Computed values

- F on O's site in amorphous In-Ga oxide (In:Ga = 1:5), at an O site originally bonded to Ga at 1.87 Å, Ga at 1.89 Å, In at 2.13 Å: hybrid DFT (HSE06) (remark: a learned potential made the glass; not checked against measurements; one site in one model) Fermi level, counted upwards from the conduction band minimum, at which the ion takes two electrons and parts into a neutral O vacancy and a distant ion (charge +1) 0.41 eV
- substitutional Cl at the O site in amorphous In2O3, O site, originally CN = 4 with r(O–In) = 2.09, 2.14, 2.21, 2.27 Å: HSE06 (relaxed in HSE06) (remark: a learned potential made the glass; not checked against measurements; one site in one model; a lower form of another sort isn't counted) Fermi level, counted upwards from the conduction band minimum, at which the ion takes two electrons and parts into a neutral O vacancy and a distant ion (charge +1) 0.61 eV
- substitutional F on the O site in amorphous Ga-Zn-O (Ga:Zn = 5:1), 3-fold O site, pre-defect distances 1.80/1.83 Å to Ga and 2.03 Å to Zn: HSE06 (relaxed in HSE06) (remark: a learned potential made the glass; not checked against measurements; one site in one model) Fermi level, counted upwards from the conduction band minimum, at which the ion takes two electrons and parts into a neutral O vacancy and a distant ion (charge +1) -0.24 eV
- substitutional F on the O site in amorphous Ga-Zn-O (Ga:Zn = 2:1), at the position of a host O atom formerly bound to Ga (1.89 Å), Ga (1.93 Å) and Ga (1.96 Å): HISS (remark: a learned potential made the glass; not checked against measurements; one site in one model; includes a lasting rearrangement of the glass) Fermi level, counted upwards from the conduction band minimum, at which the ion takes two electrons and parts into a neutral O vacancy and a distant ion (charge +1) 0.23 eV
- substitutional Cl at the O site in amorphous InGaZnO4, 3-fold O site, pre-defect distances 1.89/1.89 Å to Ga and 2.20 Å to In: hybrid DFT (HSE06) (remark: a learned potential made the glass; not checked against measurements; one site in one model) Fermi level, counted upwards from the conduction band minimum, at which the ion takes two electrons and parts into a neutral O vacancy and a distant ion (charge +1) 0.22 eV
- F on O's site in amorphous Ga2O3, at an O site originally bonded to Ga at 1.83 Å, Ga at 1.93 Å, Ga at 1.95 Å: hybrid DFT (HSE06) (remark: a learned potential made the glass; not checked against measurements; one site in one model) Fermi level, counted upwards from the conduction band minimum, at which the ion takes two electrons and parts into a neutral O vacancy and a distant ion (charge +1) 0.28 eV
- fluorine substituting for oxygen in amorphous indium gallium zinc oxide (In:Ga:Zn = 1:2:1), where the host O had bonds of 1.84 Å to Ga, 1.92 Å to Zn and 2.10 Å to In: HISS (remark: a learned potential made the glass; not checked against measurements; one site in one model; includes a lasting rearrangement of the glass) Fermi level, counted upwards from the conduction band minimum, at which the ion takes two electrons and parts into a neutral O vacancy and a distant ion (charge +1) 0.53 eV
- F on O's site in amorphous In-Zn oxide (In:Zn = 5:1), at an O site originally bonded to Zn at 1.90 Å, In at 2.09 Å, In at 2.22 Å: DFT (r2SCAN) (remark: a learned potential made the glass; not checked against measurements; one site in one model) Fermi level, counted upwards from the conduction band minimum, at which the ion takes two electrons and parts into a neutral O vacancy and a distant ion (charge +1) 1.87 eV
- fluorine substituting for oxygen in amorphous indium gallium zinc oxide (In:Ga:Zn = 2:1:3), 3-fold O site, pre-defect distances 1.88/1.92 Å to Zn and 2.04 Å to In: DD-PBE0 (remark: a learned potential made the glass; not checked against measurements; one site in one model; includes a lasting rearrangement of the glass) Fermi level, counted upwards from the conduction band minimum, at which the ion takes two electrons and parts into a neutral O vacancy and a distant ion (charge +1) 0.40 eV
- chlorine substituting for oxygen in amorphous indium gallium zinc oxide (In:Ga:Zn = 2:1:2), O site originally coordinated by Ga (1.82 Å) and three In (2.17, 2.27 and 2.31 Å): HISS (remark: a learned potential made the glass; not checked against measurements; one site in one model) Fermi level, counted upwards from the conduction band minimum, at which the ion takes two electrons and parts into a neutral O vacancy and a distant ion (charge +1) 0.42 eV